formula	symmetry	case	functional	remark	result
TS1 (YCl2(H2O)-OY(OH)2(H2O) + HCl, Y–O cleavage, Y2O3 cluster model, aq.)	-	3 further explicit waters, etchant at 1 mol/L, its parts already together, a path on which the metal first binds the new group; at this point: Y-Cl forms	B3LYP-D4/C-PCM	-	internuclear distance of the scissile Y–O bond to the leaving group 2.263 Å; magnitude of the imaginary vibrational frequency 59 cm⁻¹; Y-Cl distance (forming bond) 3.623 Å; attack angle relative to the bond to the leaving group 69 degrees
bare Cu(111)	-	reaction RuO4 → RuO3* + O* (dissociative adsorption), 0.88 nm² cell	r²SCAN+rVV10	-	zero-point vibrational contribution to ΔE_ads in the pre-reaction state -0.02 eV
amorphous InGaZnO4	-	O atom (bonded to 2 Ga and 1 Zn; to 1 In, 2 Ga and 1 Zn without the defect; 2.47 Å from the defect) at an O vacancy (charge +2; the missing O was bonded to 2 Ga and 1 Zn; nearest metals Ga at 2.3 Å, Zn at 2.4 Å, Ga at 2.4 Å, Ga at 3.1 Å and In at 3.5 Å)	r2SCAN	not checked against measurements; a learned potential made the glass; without the cell's charged background, about 0.2 eV higher per unit of positive charge; with the core hole its sign may differ	O 1s BE shift (initial state only) vs. mean O BE of the defect-free film 0.59 eV; defect-induced initial-state shift in the O 1s binding energy of the same atom 0.26 eV
zinc-blende ZnSe	-	C-on-Zn substitution (C_Zn)	r2SCAN	this charge state isn't settled	Bader charge on C for defect charge state q = +2 -0.38 e; Bader charge on C for defect charge state q = +1 -0.39 e; Bader charge on C for defect charge state q = 0 -0.16 e; Bader charge on C for defect charge state q = -1 -0.72 e; Bader charge on C for defect charge state q = -3 -0.96 e
tetragonal (P42/nmc) ZrO2 with Y on 6.25% of the cation sites, Ce on 3.12% of the cation sites and compensating vacancies on 1.56% of the O sites	-	stress-free, one quasi-random Zr29Y2CeO63 cell	r²SCAN+rVV10	this method missed its lab check	εr^S (static, mean) 39.2; ε_min^S (static, smallest principal value) 22.3; intermediate principal static κ at fixed strain 44.4; highest principal static k value at fixed strain 51.0
α-quartz silica	P3221, No. 154	interstitial O paired with a C-on-Si substitution (O_i–C_Si), minimum-energy configuration at every charge state	HSE06	the supercell may bias an open shell's anisotropy; not checked against measurements	(+1/0) charge transition level above the VBM at -1.5% hydrostatic volume change 1.752 eV; (+1/0) charge transition level above the VBM at +1.5% hydrostatic volume change 1.754 eV; CTL (+1/0) referenced to the valence band edge, -2% in-plane biaxial strain on (001) 1.707 eV; ε(+1/0) − E_VBM for the lowest-energy orientation under [100] uniaxial stress at -1% strain 1.762 eV; ε(+1/0) − E_VBM for the lowest-energy orientation under [100] uniaxial stress at +1% strain 1.748 eV
decomposition of adsorbed SiIN(C(CH3)(NCH3))(CH3) to adsorbed N,N'-dimethylacetamidinate and adsorbed SiI over the Ru/Si-terminated (110) surface of RuSi in the CsCl structure	-	Me-amd: N,N'-dimethylacetamidinate	optB88-vdW//rev-vdW-DF2	not checked against measurements	reaction energy E_rxn, non-interacting separate adsorbates 0.49 eV
gas-phase reaction between MoCl4 and SiH3 yielding MoCl3 and SiH3Cl by abstraction	-	-	ωB97X-D3(BJ)	-	Hirshfeld atomic charge of molybdenum in product 1 0.56 e; length of the newly formed Si–Cl bond in the second product 2.05 Å; Mayer bond order (MBO) of the newly formed Si–Cl bond in the second product 1.13; q_Hirshfeld(Si) in product 2 0.34 e